DFT results

| formula | space group | case | method | remark | result |
|---|---|---|---|---|---|
| Hf4MoPd3 | P4/mmm | (110)-oriented surface, d_slab = 11.5 Å | r²SCAN | - | mean distance to the nearest neighbour 2.755 Å; distance between the film's outermost nuclei 9.331 Å; shortest distance between two atoms 2.688 Å |
| Pd3Ge4 | R-3m | (11-20) surface, 5.9 Å film | r²SCAN | - | work function 4.70 eV |
| Zr2ZnIn | P4/mmm | (110)-oriented surface, d_slab = 8.6 Å | MS-PBEl | doubtful: it includes the strain energy of another functional's geometry | surface energy 1.42 J/m2 |
| Pb2SnS3 | Pmmn | (010)-oriented surface, d_slab = 12.4 Å | PBEsol | - | mean distance to the nearest neighbour 2.718 Å; distance between the film's outermost nuclei 10.45 Å; shortest distance between two atoms 2.675 Å |
| InGa7PSb7 | Cm | neutral Sb vacancy (site 3 of 7), 32-atom cell | PBEsol | doubtful: it relaxed to a cell whose proportions differ from the given one's by over 8% | calculated gap between filled and empty levels 0.000 eV |
| CaC6 | P63/mmc | - | r²SCAN | - | density of states within about 0.4 eV of the Fermi level 0.186 states/eV per atom |
| bcc Ta | - | substitutional Na impurity (NaTa), substituted fraction x = 1/32 | PBEsol | - | substitution energy 3.59 eV |
| Ti4NbMo3C4 | R3m | neutral Mo-on-Ti antisite (MoTi) (site 1 of 2), 24-atom supercell, referenced to the pure elements | HSE06 | doubtful: it includes the strain energy of another functional's geometry | defect formation energy 1.23 eV |
| SrPdIn | P-62m | - | GAM | doubtful: it includes the strain energy of another functional's geometry | energy of formation -0.39 eV/atom |
| reidite (ZrSiO4) | I41/a | Sb substituting for Zr, 1 in 4 | r²SCAN | - | lattice constant a 4.745 Å; lattice constant c 10.64 Å; mean distance from the doped site to its 8 nearest neighbours 2.253 Å; change in volume per atom 1.294 % |
| CrRu2 | Pnma | - | PBEsol | - | density of states within about 0.4 eV of the Fermi level 0.864 states/eV per atom |
| RhNi5Cu6 | P2/m | Al on the Ni site (AlNi) (next to 8 Cu and 4 Ni), substituted fraction x = 1/10 | LDA | - | density of states within about 0.4 eV of the Fermi level 1.278 states/eV per atom; net spin moment of the cell 0.015 μB; largest spin moment on one atom 0.004 μB |
| TaFeB4 | P6/mmm | - | r2SCAN+rVV10 | doubtful: it includes the strain energy of another functional's geometry | energy of formation -0.35 eV/atom |
| SrPdMnGe2 | I-4m2 | (100)-oriented surface, d_slab = 4.3 Å | r²SCAN | - | calculated band gap 0.00 eV |
| Mg4NiAu2 | R-3m | (10-10)-oriented surface, d_slab = 6.4 Å | r²SCAN | - | mean distance to the nearest neighbour 2.635 Å; distance between the film's outermost nuclei 5.323 Å; shortest distance between two atoms 2.480 Å |
| Sr3PbTe4 | P4/mmm | (110)-oriented surface, d_slab = 9.8 Å | PBEsol | - | surface energy 0.32 J/m2 |
| CaCu2Zn2 | I4/mmm | (100)-oriented surface, d_slab = 4.1 Å | HSE06 | - | density of states within about 0.2 eV of the Fermi level 0.344 states/eV per atom |
| L12 TiIr3 | - | La on the Ti site (LaTi), substituted fraction x = 1/8 | HSE06 | doubtful: it includes the strain energy of another functional's geometry | substitution energy 3.50 eV |
| MgZr9In2 | P4/mmm | neutral N interstitial (N_i), 24-atom supercell | r²SCAN | - | largest shift of a host atom 0.066 Å |
| NbCoAl | Pnma | (100) surface, 6.0 Å film | HSE06 | - | density of states within about 0.2 eV of the Fermi level 0.630 states/eV per atom |
| Ca2PdAl3 | R-3m | neutral vacant Ca site (VCa), 24-atom supercell | HLE17 | - | density of states within about 0.4 eV of the Fermi level 0.486 states/eV per atom |
| VPd | P4/mmm | (110)-oriented surface, d_slab = 5.6 Å | r²SCAN | - | density of states within about 0.2 eV of the Fermi level 1.193 states/eV per atom |
| MoIr2 | I41/amd | - | HLE17 | - | density of states within about 0.4 eV of the Fermi level 0.782 states/eV per atom |
| NbS | P3m1 | Li substituting for Nb, 1 in 18 | HSE06 | doubtful: the cell isn't fully relaxed | density of states within about 0.4 eV of the Fermi level 0.455 states/eV per atom |
| rock-salt GaN | Fm-3m | V substituting for Ga, 1 in 16 | HSE06 | doubtful: it includes the strain energy of another functional's geometry | substitution energy -1.76 eV |
| CsClF2 | Pnnm | (010)-oriented surface, d_slab = 7.6 Å | LDA | - | ionization energy 6.97 eV |
| Ge5S2SeTe2 | Cm | (010)-oriented surface, d_slab = 5.9 Å | WC | - | calculated smallest direct gap 0.511 eV |
| MnPt2Al | P4/mmm | (110) surface, 8.0 Å film | r²SCAN | not the ground state | work function 4.64 eV |
| Zr6Zn5In | Immm | - | PBEsol | - | volume 18.4 Å³/atom |
| chalcopyrite-type BeSiP2 | - | - | r²SCAN | - | lattice constant a 5.118 Å; lattice constant c 10.20 Å |
| Pt7SbS8 | C2 | two dopants in close proximity | LDA | doubtful: it includes the strain energy of another functional's geometry | interaction energy of the pair (negative for attraction) -0.909 eV |
| Si2CGe | Cm | Ga on the Si site (GaSi) (site 4 of 6), dopant: Ga, 16.7% | r²SCAN | - | lattice constant a 12.70 Å; lattice constant b 3.440 Å; lattice constant c 8.730 Å; mean distance from the doped site to its 2 nearest neighbours 2.031 Å; change in volume per atom 1.083 % |